First-principles data

gaseous Sn(allyl)⁻, triplet, rearranged, anion of: (allyl)tin by B2GP-PLYP-D3(BJ)//ωB97X-D3(BJ) -> electronic energy of the singlet state with respect to the triplet state 0.19 eV
gaseous RhOBr2⁺, triplet, cation of: dibromooxorhodium by PBE0-D3(BJ)//ωB97X-D3(BJ) (remark: the singlet is spin-contaminated, so the true gap is probably about twice this) -> electronic energy of the singlet state with respect to the triplet state 0.15 eV
gaseous MoCpF2⁻, triplet, anion of: (cyclopentadienyl)difluoromolybdenum by PBE0-D3(BJ)//ωB97X-D3(BJ) -> electronic energy of the singlet state with respect to the triplet state 0.29 eV, quintet–triplet electronic energy gap (EQ − ET) 0.43 eV
gaseous TiMeF2⁻, triplet, anion of: difluoro(methyl)titanium by ωB97M-V//ωB97X-D3(BJ) (remark: the singlet is spin-contaminated, so the true gap may differ much; a ground state's spin is unsure) -> electronic energy of the singlet state with respect to the triplet state 0.05 eV
gaseous Ti(NEtMe)2, name: bis(ethylmethylamido)titanium by PBE0-D3(BJ)//ωB97X-D3(BJ) (remark: the singlet is spin-contaminated, so the true gap is probably about twice this) -> electronic energy of the singlet state with respect to the triplet state 0.34 eV
gaseous RhMeF⁻, triplet, anion of: fluoro(methyl)rhodium by ωB97M-V//ωB97X-D3(BJ) (remark: the singlet is spin-contaminated, so the true gap is probably about twice this) -> electronic energy of the singlet state with respect to the triplet state 0.37 eV
gaseous RhCp(NMe3), name: (cyclopentadienyl)(trimethylamine)rhodium by B2GP-PLYP-D3(BJ)//ωB97X-D3(BJ) -> electronic energy of the singlet state with respect to the triplet state 0.08 eV
gaseous FeH(CO)3⁺, triplet, cation of: tricarbonylhydridoiron by r2SCAN-D4//ωB97X-D3(BJ) (remark: the singlet is spin-contaminated, so the true gap is probably about twice this) -> electronic energy of the singlet state with respect to the triplet state 0.31 eV